Computed values

We ran DFT (r2SCAN) on GaSc3Li4S8 (space group R-3m) and found that its me* (DOS) is 0.47 mₑ, its electron effective density of states (Nc) at 300 K is 8.1e+18 cm⁻³, its splitting between the lowest and second-lowest conduction bands is 0.94 eV, its hole effective mass is 0.76 mₑ, its valence band DOS mass is 2.2 mₑ and its Nv at 300 K is 8.3e+19 cm⁻³.
When Pt4Pd4Mo (space group I4/mmm) is calculated with DFT (r2SCAN), the unscreened intraband plasma energy is 4.52 eV, the minimum Drude plasma frequency over polarization directions is 4.23 eV, the localised surface plasmon Q factor (−ε1/ε2) for 633 nm light is 0.59, the absorptance averaged over the solar spectrum in the opaque limit is 26 %, the luminous transmittance T_lum for a 10 nm thin film is 11 % and the spectral width of the hyperbolic regime is 0.00 eV.
When TiAl (space group Pmma) is calculated with DFT (r2SCAN), the Ti 3d projected DOS at the Fermi level (states/eV per Ti atom) is 0.87 and the Al 3p projected DOS at the Fermi level (states/eV per Al atom) is 0.11.
When NiIrF6 (space group R-3) is calculated with hybrid DFT (HSE06), the computed min. direct gap is 2.14 eV.